| compound | space group | system | functional | remark | result |
|---|---|---|---|---|---|
| tetragonal ErB2C2 (101) surface | P4/mbm, #127 | top layer a half layer of Er, then BC | r²SCAN | - | outer atoms move out from slab middle (Er) -0.20 Å |
| Co5Ir | C2/m | (001) surface, ending in half a plane of Ir over Co | r²SCAN | - | tensile surface stress averaged over directions 2.9 N/m |
| triclinic BaZnP2O7 (barium zinc diphosphate) | P-1, #2 | (010) slab, top layer ZnO2, then O, from the bulk band edges | r²SCAN | - | ionization potential 7.25 eV |
| orthorhombic diantimony triselenide | - | H_Se, site 4c at 0.37 0.25 0.55 | r²SCAN+rVV10 with HSE06 band edges | further charges may be stable | transition level above valence band (+1/-1) 0.95 eV; transition level below conduction band (+1/-1) 0.46 eV |
| half-Heusler YPdSb (111) surface | - | top layer Sb, then Pd, from the bulk band edges | r²SCAN | - | ionization potential 5.01 eV |
| monoclinic HgCdO2 | C2/m, #12 | Hg_i | r²SCAN with HSE06 band edges | further charges may be stable; The perfect crystal gains by a distortion that a defect or a carrier set off in another calculation, so it is probably unstable at 0 K, and these numbers are for the undistorted form | unpaired electrons (charge +2) 0.00; unpaired electrons (charge +1) 1; unpaired electrons (charge 0) 0.00 |
| hexagonal Sr5V3O12F (strontium vanadate fluoride) | P63/m, #176 | F_O, site 12i at 0.09 0.34 0.57 | r²SCAN with HSE06 band edges | further charges may be stable | zero phonon line (hole capture at charge 0) 3.75 eV; relaxation energy (hole capture at charge 0) 1.31 eV; mean phonon energy (hole capture at charge 0) 70 meV; lower bound on the Huang Rhys factor (hole capture at charge 0) 18.8; classical barrier to nonradiative capture (hole capture at charge 0) 1.13 eV; emission peak if radiative (hole capture at charge 0) 2.44 eV |
| monoclinic Tl2CS3 (thallous thiocarbonate) | C2/c, #15 | (110) slab, top layer Tl, then S, from the bulk band edges | HSE06 | - | electron affinity 2.95 eV |